Q: What does DFT-r2SCAN give for Sc6As2SeS3 in C2/m?
A: The mean Bader effective charge QB of Sc is 1.64 e, the mean Bader effective charge QB of As is -1.79 e, the mean Bader effective charge QB of Se is -1.44 e and the mean Bader effective charge QB of S is -1.61 e.